Mo₂CoPt₈ [C2/m] by r2SCAN => nearest neighbours (Mo–Pt) 2.71 Å, nearest neighbours (Pt–Pt) 2.71 Å, nearest neighbours (Co–Pt) 2.74 Å
BaPt5Si3 [Cmcm] by r2SCAN => nearest neighbours (Pt–Si) 2.31 Å, nearest neighbours (Ba–Si) 3.43 Å
Co2Pd [Fd-3m] by r2SCAN => nearest neighbours (Co–Co) 2.36 Å, nearest neighbours (Co–Pd) 2.77 Å
Ba₃AgTl₂ [Cmmm] by r2SCAN => nearest neighbours (Ba–Ag) 3.51 Å, nearest neighbours (Ba–Tl) 3.61 Å